Calculated properties

Formula  Theory  Result
TON-SiO2 (0 –CH2– linkers)  Ours   (PBE-D3)  static permittivity 3.62; binding of H2O 32.9 kJ/mol; density 1.98 g/cm³
SiO2-LAU (0 CF2 bridges)  PBE perturbation theory for the electronic part and Born charges, with r2SCAN-D4 force constants  static permittivity 3.22
TON-type SiGeO4 with 0 CH2 bridges  PBE perturbation theory for the electronic part and Born charges, with r2SCAN-D4 force constants  static permittivity 3.99